| Compound | Symmetry | Case | Functional | Remark | Result |
|---|---|---|---|---|---|
| non-crystalline Ga-Zn oxide of metal composition Ga:Zn = 1:2 | - | Zn atom (neighbours O at 1.92, 1.93, 1.94 and 2.28 Å; nearest metal Ga at 2.72 Å; 2.33 Å from the defect) at an O vacancy (charge +1; the missing O was bonded to 1 Ga and 2 Zn; nearest metals Ga at 1.7 Å, Zn at 2.0 Å, Zn at 2.3 Å, Ga at 3.2 Å and Ga at 3.5 Å) | LAK on r2SCAN geometries | a learned potential made the glass; this form is never the stable one in HSE06 | s-projected atomic spin population (PAW sphere) -0.002 electrons; p-orbital spin population in the atom's PAW sphere 0.000 electrons; on-site d spin population (PAW sphere) 0.008 electrons |
| bare α-Al2O3(0001) | - | C atom (in C2H6N; bonded to 3 H and N; one of 2 alike) of the adsorbed product of the step SiMe2(NMe2)2 → SiMe2(NMe2)* + NMe2*, coverage 0.73 per nm² | r2SCAN on r2SCAN+rVV10 geometries | the product may have lower forms | Bader charge on C in the ground state 0.44 e; Bader charge on C in the core-hole state, including the charge of the hole -0.74 e; change in adsorbate Bader electron population from the ground state to the core-hole state (overestimates electron transfer) 0.09 |
| the gas-phase dissociative ionization e⁻ + TiCpH → TiCp⁺ + H + 2 e⁻ | - | - | ωB97M-V//ωB97X-D3(BJ) | not checked against measurements | 0 K thermochemical limit for the reaction 8.67 eV |
| GaP | F-43m | Tl substituting for Ga at the (110) antiphase boundary, after a lateral shift from the ideal structure, charge state 0 | PBEsol on rescaled r2SCAN geometries (VASP) | not checked against measurements; the reference site may not be converged | ΔE_seg (site adjacent to the fault plane, nearest position, negative = segregation favored) -0.238 eV |
| hydroxylated (-111) surface of monoclinic ZrO2, with 4.5 bridging OH groups per nm² | - | reaction C4H12NOSi* + H2O → C4H13NOSi + OH* at a full inhibitor layer of bis(dimethylamino)dimethylsilane (bound by SiMe2(NMe2)2 + H* → SiC4H12N* + C2H7N; 2.3 per nm²), at a gas pressure of 10 Pa, in a 1.33 nm² simulation cell | transition-state theory on r2SCAN+rVV10 | this method missed its lab check on layers' densities and losses | Arrhenius desorption energy E_des of the gaseous product, T = 250 °C 1.29 eV; log10 of the prefactor of desorption of the gaseous product in s⁻¹ at 250 °C 17.9; log10 of the first-order rate constant for desorption of the gaseous product in s⁻¹ at 250 °C 5.5 |
| gas-phase reaction SnCl3(NHEt) → SnCl3(NH2) + C2H4 | - | - | ωB97M(2)//PBE0-D3(BJ) | not checked against measurements | Δ‡H at 298 K (one step) 291.8 kJ/mol |
| amorphous InGaZnO4 of low density (4.75 g/cm³) | - | Ga atom (bonded to 4 O; 3.26 Å from the defect) at an O vacancy holding one H (charge -1; as H on metal; the missing O was bonded to 2 In and 1 Ga; nearest metals Ga at 1.6 Å, In at 2.3 Å, Ga at 3.3 Å, In at 3.6 Å and In at 3.7 Å) | LAK on r2SCAN geometries | such values missed their lab check; a learned potential made the glass; metals trap two of the electrons, and in HSE06 such forms are almost never as stable as charge +1 | ⁷¹Ga quadrupolar coupling constant C_Q 13.9 MHz |
| 4H-SiC | - | Fe_{i} | r²SCAN | - | shortest Fe–Si bond length, q = +2 2.10 angstrom; shortest Fe–C bond length, q = 0 1.85 angstrom; shortest Fe–C bond length, q = -1 1.94 angstrom; shortest Fe–C bond length, q = -2 2.02 angstrom |